amorphous InGaZnO4, Ga atom (bonded to 5 O; 2.60 Å from the defect) at an O vacancy holding two H (charge +2; as one H on metal and a hydroxyl; the missing O was bonded to 3 In and 1 Zn; nearest metals Zn at 1.7 Å, In at 2.2 Å, In at 2.3 Å, In at 2.5 Å and Zn at 3.0 Å)
functional: HSE06 on r2SCAN geometries
remark: such values missed their lab check; a learned potential made the glass
quadrupole coupling C_Q of ⁷¹Ga: 12.9 MHz

rutile-structured TiO2, (101) film strained 25% of the way to the lattice of SnO2, space group P1, the ideal rutile cell's axes, single domain at 0 K and fixed strain
functional: PBEsol
remark: the same calculation in r2SCAN+rVV10 missed its lab check; its symmetry isn't settled; undoped rutile TiO2 comes out much too soft
lowest principal static permittivity: 177
middle principal static permittivity: 194
highest principal static permittivity: 680

A-La2O3, vacancy on the lanthanum sublattice (V_La), net magnetization 1 μB (q = 0), 0 μB (q = -1), metastable geometry for q = -1
functional: HISS
remark: the same atoms are lower as another defect; such barriers missed their lab check, and real ones can be far lower
classical capture barrier from the configuration-coordinate curves (electron capture at charge 0): 1.19 eV
Marcus capture barrier (electron capture at charge 0): 1.17 eV

bare Ru(0001), N atom (in H3NSi3; bonded to 3 Si, and to Ru of the surface) of reacted trisilylamine (split into H6NSi3 (on Ru) and 3 × H (on Ru)), coverage 0.99 per nm²
functional: PBEsol ΔSCF on r2SCAN+rVV10 geometries
remark: its lab check passed, but had no case like this; other products may be lower
core-level N 1s binding energy (from the Fermi level, calibrated to one measured line): 397.46 eV

gaseous HfCl3(OAc)⁻, doublet, anion of: (acetato)trichlorohafnium
functional: ωB97X-D3(BJ)
shortest Hf-Cl distance (center to ligand): 2.421 Å
longest Hf-Cl distance (center to ligand): 2.444 Å
shortest Hf-O distance (center to ligand): 2.256 Å
longest Hf-O distance (center to ligand): 2.278 Å
smallest Cl-Hf-Cl angle: 93 degrees
largest Cl-Hf-Cl angle: 174 degrees

amorphous WO3, OH coverage 4.1 nm⁻² (native WOx model), MoCl5 adsorbed, 1.46 nm² periodic slab model
functional: r2SCAN+rVV10
remark: one patch of a glass that a learned potential made
change in the cell's dipole moment on adsorption (positive if its positive end points outward): -0.13 e Å
zero-point correction to the adsorption energy: 0.03 eV
harmonic entropy of adsorption (250 °C, 1 bar): -196 J/(mol K)

amorphous In-Ga-Zn oxide (In:Ga:Zn = 4:2:3), O atom (bonded to 1 In, 1 Ga and 2 Zn; 2.47 Å from the defect) at an O vacancy holding two H (charge 0; as two H on metals; the missing O was bonded to 3 In and 1 Zn; nearest metals Zn at 2.1 Å, In at 2.2 Å, In at 2.3 Å, In at 2.5 Å and Zn at 3.1 Å)
functional: HSE06 on r2SCAN geometries
remark: such values missed their lab check; a learned potential made the glass
quadrupole coupling C_Q of ¹⁷O: -2.20 MHz

amorphous multicomponent oxide with In, Ga and Zn cations in a mole ratio of 5:1:3, O atom (bonded to 2 In and 2 Zn; 3.42 Å from the defect) at an O vacancy (charge 0; the missing O was bonded to 2 In, 1 Ga and 1 Zn; nearest metals In at 1.6 Å, In at 2.0 Å, Zn at 2.5 Å, Ga at 2.8 Å and Zn at 3.6 Å)
functional: r²SCAN
remark: not checked against measurements; a learned potential made the glass; with the core hole its sign may differ
initial-state O 1s binding-energy shift (relative to its element's mean in the defect-free film): -0.23 eV
initial-state O 1s binding-energy shift (relative to the same atom without the defect): -0.06 eV